DFT results

Formula; Symmetry; Case; Functional; Electron affinity (EA) [eV]
Na₅HCl₄; #139; (100) surface plane, 3.9 Å film; HSE06; 1.54